Simulation summary

G0W0@r2SCAN predicts that O6ScY3 (Ia-3) has a theoretical band gap by G0W0 of 5.94 eV.
derived from HSE06, and from the study of self-trapping (r2SCAN, with the carrier's self-interaction removed), with any spin-orbit correction gives F20Ga9H10O10Tl (P-1) a theoretical band gap, with any spin-orbit shift, less the depth of the self-trapped hole's level of 1.72 eV.